DFT results

1. InAl7N8 (space group Cm), interstitial Mn, an ordered alloy: hybrid DFT (HSE06) (remark: a lower state may be missing; this method missed its lab check) highest stable charge q 3 e, lowest stable defect charge state 0.00 e
2. zircon (ZrSiO4), Cr replacing Si (Cr(Si)): DD-RSH-CAM (remark: this method missed its lab check) highest stable charge q 2 e, lowest stable defect charge state -2 e
3. magnesium zinc oxide (MgZnO2) (space group Pmc21), Sn replacing Zn (Sn(Zn)), an ordered alloy: r2SCAN with HSE06 band edges (remark: a further charge may be stable) highest stable charge q 2 e, lowest stable defect charge state 0.00 e
4. tetragonal rutile stannic oxide, Ca replacing Sn (Ca(Sn)): DD-RSH-CAM (remark: a further charge may be stable) highest stable charge q 0.00 e
5. Mg3CdTe4 (space group P-43m), Zr on Mg's site, an ordered alloy: hybrid DFT (HSE06) highest stable charge q 2 e, lowest stable defect charge state 0.00 e
6. Si2CN4 (space group Aea2), Zn on C's site: DD-RSH-CAM (remark: the carriers may be the host's own; a charge may not be stable) highest stable charge q 3 e
7. monoclinic arsenic(III) selenide, Pt replacing As (Pt(As)), on the 4e site with 3 Se neighbours at a mean 2.42 Å: hybrid DFT (HSE06) highest stable charge q 1 e, lowest stable defect charge state -3 e
8. BN (boron nitride) (space group F-43m), Li replacing B (Li(B)): hybrid DFT (HSE06) highest stable charge q 1 e, lowest stable defect charge state -2 e
9. Al7BN8 (space group Cm), Ir replacing B (Ir(B)), an ordered alloy: DD-RSH-CAM highest stable charge q 2 e
10. luzonite Ga3AlAs4, Ti replacing Ga (Ti(Ga)), an ordered alloy: DD-RSH-CAM (remark: this method missed its lab check) highest stable charge q 1 e, lowest stable defect charge state -1 e
11. Al8SbAs7 (space group F-43m), H replacing As (H(As)), an ordered alloy, on the 24g site with 4 Al neighbours at a mean 2.47 Å: hybrid DFT (HSE06) highest stable charge q 2 e
12. indium aluminum arsenide (In3AlAs4) (space group P-43m), Be replacing Al (Be(Al)), an ordered alloy: DD-RSH-CAM (remark: this method missed its lab check) highest stable charge q 0.00 e, lowest stable defect charge state -1 e
13. rhombohedral antimony tritelluride, Au interstitial (Au(i)): hybrid DFT (HSE06) (remark: a lower state may be missing; this method missed its lab check) highest stable charge q 1 e, lowest stable defect charge state -1 e
14. Ta3N5 (tritantalum pentanitride) (space group Cmcm), Pt interstitial (Pt(i)): DD-RSH-CAM (remark: a lower state may be missing; a further charge may be stable; a charge may not be stable; this method missed its lab check) highest stable charge q 4 e
15. YAG (Y3Al5O12), substitutional Bi on the Al site, at the 16a Wyckoff position with 6 O nearest neighbours, average distance 1.92 Å: hybrid DFT (HSE06) (remark: a further charge may be stable) highest stable charge q 2 e, lowest stable defect charge state 0.00 e
16. rhombohedral barium titanium oxide, W replacing Ti (W(Ti)): hybrid DFT (HSE06) (remark: a further charge may be stable) highest stable charge q 2 e, lowest stable defect charge state 0.00 e